Compound  Symmetry  Case  Functional  Remark  Result
tin manganese telluride Sn2MnTe4  No. 12  spins parallel  DFT (PBEsol)  -  electronic DOS in a window of about ±0.4 eV centered on the Fermi energy 0.467 states/eV per atom; spin polarisation near the Fermi level 13.74 %; largest on-site spin moment 3.568 μ_B
TaNbB4  Pmmm  -  N12  doubtful  electronic DOS in a window of about ±0.4 eV centered on the Fermi energy 0.328 states/eV per atom
calcium titanium aluminum oxide Ca3TiAl2O9  No. 164  -  DFT-LDA  -  electronic DOS in a window of about ±0.4 eV centered on the Fermi energy 0.469 states/eV per atom
InSb (indium antimonide)  No. 63  +2% biaxial strain in the (100) plane, other dimensions held  DFT (PBEsol)  -  electronic DOS in a window of about ±0.4 eV centered on the Fermi energy 0.394 states/eV per atom; elastic strain energy 7.653 meV/atom; average of the two in-plane principal stresses (tension taken as positive) 2.092 GPa
Ba4Cu2Au intermetallic  No. 2  C2/m order  r²SCAN+D4  -  electronic DOS in a window of about ±0.4 eV centered on the Fermi energy 0.769 states/eV per atom
tantalum niobium tungsten telluride TaNb2WTe8  No. 44  -  rev-vdW-DF2  -  electronic DOS in a window of about ±0.4 eV centered on the Fermi energy 0.648 states/eV per atom
Hf2MnPt9 intermetallic  No. 123  spins ferromagnetic  DFT (PBEsol)  -  electronic DOS in a window of about ±0.4 eV centered on the Fermi energy 0.517 states/eV per atom; spin polarisation near the Fermi level 22.86 %; largest on-site spin moment 3.947 μ_B
AuAgSi4P4  No. 13  -  r2SCAN meta-GGA  -  electronic DOS in a window of about ±0.4 eV centered on the Fermi energy 0.163 states/eV per atom
titanium nickel silicide Ti2Ni12Si7  No. 147  -  r2SCAN meta-GGA  -  electronic DOS in a window of about ±0.4 eV centered on the Fermi energy 0.556 states/eV per atom
MgGeSbAs  No. 40  C2 order with 58% unlike pairs  HSE06 hybrid DFT  -  electronic DOS in a window of about ±0.4 eV centered on the Fermi energy 0.151 states/eV per atom
TaMo3Se6Te2  No. 8  -2% uniaxial strain along [100]  rVV10  -  electronic DOS in a window of about ±0.4 eV centered on the Fermi energy 0.392 states/eV per atom; elastic strain energy 1.382 meV/atom; uniaxial stress σ (positive in tension) -1.051 GPa
La4GePTe2  No. 74  Imma order with 46% unlike pairs  HSE06 hybrid DFT  -  electronic DOS in a window of about ±0.4 eV centered on the Fermi energy 0.282 states/eV per atom
TiVRh  P2/c  +3% biaxial strain in the (001) plane, other dimensions held  DFT (PBEsol)  -  electronic DOS in a window of about ±0.4 eV centered on the Fermi energy 1.111 states/eV per atom; elastic strain energy 31.45 meV/atom; average of the two in-plane principal stresses (tension taken as positive) 11.07 GPa
Ta11W intermetallic  No. 65  +1.5% biaxial strain in the (001) plane  r2SCAN meta-GGA  -  electronic DOS in a window of about ±0.4 eV centered on the Fermi energy 1.186 states/eV per atom; elastic strain energy 6.084 meV/atom; average of the two in-plane principal stresses (tension taken as positive) 3.724 GPa
HfTi3Se8  C2/m  +0.75% biaxial strain in the (001) plane  r2SCAN meta-GGA  doubtful: the average over energy may be far from the value at the Fermi level itself, and can even change the other way  electronic DOS in a window of about ±0.4 eV centered on the Fermi energy 0.203 states/eV per atom
CrSn2 intermetallic  No. 140  -  BEEF-vdW  -  electronic DOS in a window of about ±0.4 eV centered on the Fermi energy 0.771 states/eV per atom
Fe4CoNi15 intermetallic  No. 123  -3% uniaxial strain along [110], other dimensions held  DFT (PBEsol)  -  electronic DOS in a window of about ±0.4 eV centered on the Fermi energy 0.974 states/eV per atom; spin polarisation near the Fermi level -63.01 %; largest on-site spin moment 2.826 μ_B; elastic strain energy 12.99 meV/atom; uniaxial stress σ (positive in tension) -14.04 GPa
potassium uranium copper sulfide KUCuS3  No. 63  +1.5% uniaxial strain along [001]  r2SCAN meta-GGA  -  electronic DOS in a window of about ±0.4 eV centered on the Fermi energy 0.315 states/eV per atom; spin polarisation near the Fermi level 99.98 %; largest on-site spin moment 2.080 μ_B
CoAuCu2In8 intermetallic  No. 139  -  HSE06 hybrid DFT  -  electronic DOS in a window of about ±0.4 eV centered on the Fermi energy 0.369 states/eV per atom
titanium niobium sulfide TiNb3S8  No. 164  -2% biaxial strain in the (0001) plane  GFN1-xTB (tight binding)  doubtful: the cell isn't fully relaxed  electronic DOS in a window of about ±0.4 eV centered on the Fermi energy 0.952 states/eV per atom; elastic strain energy 6.495 meV/atom; average of the two in-plane principal stresses (tension taken as positive) -2.754 GPa
YIrAgAl5 intermetallic  No. 12  -2% uniaxial strain along [010]  DFT (PBEsol)  -  electronic DOS in a window of about ±0.4 eV centered on the Fermi energy 0.343 states/eV per atom; elastic strain energy 2.867 meV/atom; uniaxial stress σ (positive in tension) -2.732 GPa
C12H8Br2AuN4  No. 2  at 7.5 GPa  rVV10  doubtful: the average over energy may be far from the value at the Fermi level itself, and can even change the other way  electronic DOS in a window of about ±0.4 eV centered on the Fermi energy 0.103 states/eV per atom
ordered Hf0.5Zr1.5PbAs  No. 164  P-3m1 order with 17% unlike pairs  HSEsol+SOC  -  electronic DOS in a window of about ±0.4 eV centered on the Fermi energy 0.598 states/eV per atom
zirconium tantalum tin selenide ZrTaSn2Se8  No. 10  -  rev-vdW-DF2  -  electronic DOS in a window of about ±0.4 eV centered on the Fermi energy 0.318 states/eV per atom
ordered Pb2ZnSe2.5Te0.5  No. 164  -  WC  -  electronic DOS in a window of about ±0.4 eV centered on the Fermi energy 0.090 states/eV per atom
ordered Cu2SiSe0.5S0.5Te2  No. 8  -  MS-B86bl  -  electronic DOS in a window of about ±0.4 eV centered on the Fermi energy 0.260 states/eV per atom
FeSbO4  I41md  on the lattice of FeBiO4  DFT (PBEsol)  -  electronic DOS in a window of about ±0.4 eV centered on the Fermi energy 0.276 states/eV per atom; largest on-site spin moment 2.725 μ_B
Sn2Si4C3Ge3  No. 25  -1% biaxial strain in the (010) plane  DFT (PBEsol)  -  electronic DOS in a window of about ±0.4 eV centered on the Fermi energy 0.084 states/eV per atom; elastic strain energy 2.231 meV/atom; average of the two in-plane principal stresses (tension taken as positive) -1.946 GPa
Ru2Co3PtAl6 intermetallic  No. 123  -  r2SCAN meta-GGA  -  electronic DOS in a window of about ±0.4 eV centered on the Fermi energy 0.431 states/eV per atom; spin polarisation near the Fermi level 9.03 %; polycrystalline shear modulus in the Voigt-Reuss-Hill approximation 113.7 GPa; VRH Young's modulus 286.5 GPa; C11 306.2 GPa; C12 142.6 GPa
platinum palladium vanadium silicide PtPdV6Si4  No. 6  -  HSE12s  -  electronic DOS in a window of about ±0.4 eV centered on the Fermi energy 0.418 states/eV per atom
ordered Hf0.5Zr0.5TiAs  No. 63  -  AM05  -  electronic DOS in a window of about ±0.4 eV centered on the Fermi energy 0.591 states/eV per atom
SrBi4O6Br2  No. 139  -  rVV10  -  electronic DOS in a window of about ±0.4 eV centered on the Fermi energy 0.202 states/eV per atom